DFT results

When polar orthorhombic (Pca21) HfO2 with Y on 3.12% of the cation sites and F on 1.56% of the anion sites (stress-free, one quasi-random Hf31YO63F cell, single domain, axis 1 the long one and 3 along the polarization as counted from fluorite) is calculated with DFT-LDA (remark: not checked against measurements), the second-order elastic constant C11 is 424 GPa, the second-order elastic constant C22 is 413 GPa, the second-order elastic constant C33 is 398 GPa, the second-order elastic constant C23 is 140 GPa, the second-order elastic constant C13 is 134 GPa and the second-order elastic constant C12 is 171 GPa.
When Pca2₁ Hf0.25Zr0.75O2 with 6.25% Gd on cation sites, compensated by vacancies on 1.56% of O sites (stress-free, one Zr23Hf7Gd2O63 SQS, monodomain, 1 = long axis, 3 = polarization direction with fluorite as the nonpolar reference) is calculated with r2SCAN meta-GGA (remark: not checked against measurements), the second-order elastic constant C11 is 342 GPa, the second-order elastic constant C22 is 372 GPa, the second-order elastic constant C33 is 370 GPa, the second-order elastic constant C23 is 123 GPa, the second-order elastic constant C13 is 105 GPa and the second-order elastic constant C12 is 135 GPa.
We ran DFT (PBEsol) on charge-compensated Al/Gd co-doped polar orthorhombic Hf0.5Zr0.5O2 (Pca2_1) with Al on 3.12% and Gd on 3.12% of cation sites and vacancies on 1.56% of O sites (stress-free, one Hf15Zr15AlGdO63 SQS, monodomain, 1 = long axis, 3 = polarization direction with fluorite as the nonpolar reference) (remark: not checked against measurements) and found that its second-order elastic constant C11 is 335 GPa, its second-order elastic constant C22 is 371 GPa, its second-order elastic constant C33 is 370 GPa, its second-order elastic constant C23 is 126 GPa, its second-order elastic constant C13 is 106 GPa and its second-order elastic constant C12 is 135 GPa.
When Pca2₁ ZrO2 with 12.5% Y on cation sites, compensated by vacancies on 3.12% of O sites ((001) film, 0% biaxial strain, Zr28Y4O62 SQS cell, single domain, axis 1 = long axis, axis 3 ∥ P (fluorite reference)) is calculated with r2SCAN meta-GGA (remark: not checked against measurements; a more distorted form of the stress-free polar phase is lower), the second-order elastic constant C11 is 328 GPa, the second-order elastic constant C22 is 360 GPa, the second-order elastic constant C33 is 374 GPa, the second-order elastic constant C23 is 130 GPa, the second-order elastic constant C13 is 110 GPa and the second-order elastic constant C12 is 135 GPa.